DFT results

| Formula | Symmetry | Theory | Result |
|---|---|---|---|
| TiPtCu2 | Pmm2, no. 25 | r²SCAN | magnetic moment per atom 0.00 μ_B/atom |
| Ag11Mg11Fe3AlO3F39 | P1, no. 1 | r²SCAN | volumetric mass density 4.96 g/cm^3; energy relative to the most stable decomposition products 25 meV atom⁻¹; atomisation energy per atom 4.36 eV atom⁻¹ |
| ZnCo3Sb4O14 | P6_3, no. 173 | a learned potential, on a structure that the potential relaxed and DFT didn't | volume of the MLFF-optimized structure without DFT optimization 12.60 Å³ per atom; energy of formation ΔE_f from a machine-learned interatomic potential at the geometry optimized with that potential rather than DFT -1.505 eV atom⁻¹; energy relative to competing phases from a machine-learning potential, on a geometry optimized with the potential but not with DFT 127 meV atom⁻¹ |
| Mg7Sc5Ti6S24 | P-3m1 | r²SCAN | energy relative to the most stable decomposition products 37 meV atom⁻¹; D(E_F) 0.08 per eV per atom |